DFT results

With r2SCAN+rVV10, we obtain for tetragonal YBaB12 (P4/mmm, No. 123) a formation energy per atom of -0.50 eV per atom.
With r2SCAN+rVV10, we obtain for Tl(IO3)(SeO4) (P1) a formation energy per atom of -0.60 eV per atom.
With HSE06+D3, we obtain for orthorhombic Ga7Zn4O4N7HF (Pmn2_1, No. 31) a formation energy per atom of -1.05 eV per atom.
Calculations on rhombohedral W3Te4 (R-3, No. 148) with r2SCAN+rVV10 yield a formation energy per atom of -0.06 eV per atom.
With DFT-r2SCAN, we obtain for monoclinic Mg3YCa3LiSeS7 (Cm, No. 8) a formation energy per atom of -2.04 eV per atom.
With r2SCAN+rVV10, we obtain for monoclinic AgLa4Te12 (Cm, No. 8) a formation energy per atom of -1.16 eV per atom.
Calculations on triclinic CrZn3CdON4 (P1, No. 1) with r2SCAN+rVV10 yield a formation energy per atom of -0.48 eV per atom.
With r2SCAN+U, we obtain for rhombohedral Co5Ni10O16 (R-3m, No. 166) a formation energy per atom of -1.21 eV per atom.
Calculations on double perovskite TaHoEu2O6 with DFT-r2SCAN yield a formation energy per atom of -3.46 eV per atom.
With DFT-r2SCAN, we obtain for KNa3B32P36 (P-4m2) a formation energy per atom of -0.46 eV per atom.
Calculations on Sr16Ge3As2Te7 (P1) with r2SCAN+rVV10 yield a formation energy per atom of -1.45 eV per atom.
With r2SCAN+U, we obtain for VO (Cmcm) a formation energy per atom of -2.11 eV per atom. When VO (Fm-3m) is measured, the formation enthalpy is -426.8 kJ/mol (298 K).
Calculations on AlZr2C MAX phase (P6_3/mmc, No. 194) with DFT-r2SCAN yield a formation energy per atom of -0.74 eV per atom.
Calculations on ScTi2W2NiCu3 (I4mm) with DFT-r2SCAN yield a formation energy per atom of -0.17 eV per atom.
Calculations on HgSO4 (Pmn21) with DFT-HSE06 yield a formation energy per atom of -1.07 eV per atom. Measurements on it find a formation enthalpy of -1.216 eV/atom (orthorhombic, 298 K).
Calculations on tetragonal CdTe (P4/nmm, No. 129) with r2SCAN+rVV10 yield a formation energy per atom of -0.41 eV per atom. Experiment gives CdTe (cubic, F-43m) a formation enthalpy of -100.8 kJ/mol (298 K).
Calculations on Co3Zn2 (P41212) with DFT-r2SCAN yield a formation energy per atom of 0.00 eV per atom.
Calculations on rhombohedral Y2C3N6 (R-3c, No. 167) with DFT-HSE06 yield a formation energy per atom of -0.84 eV per atom.
Calculations on orthorhombic Zn2LiBS4 (Pmc2_1, No. 26) with DFT-HSE06 yield a formation energy per atom of -0.92 eV per atom.
Calculations on rhombohedral SnSc16Si15O56 (R-3m, No. 166) with DFT-r2SCAN yield a formation energy per atom of -3.32 eV per atom.
With DFT-r2SCAN, we obtain for rhombohedral Rh9Y2Sr (R-3m, No. 166) a formation energy per atom of -0.47 eV per atom.
Calculations on ilmenite-type VCuO3 (R-3, No. 148) with DFT-r2SCAN yield a formation energy per atom of -1.92 eV per atom.
With DFT-r2SCAN, we obtain for trigonal Nb6Sr3F20 (P-3m1, No. 164) a formation energy per atom of -3.31 eV per atom.
With DFT-HSE06, we obtain for triclinic Cs4Ga2NH4O2F7 (P1, No. 1) a formation energy per atom of -2.05 eV per atom.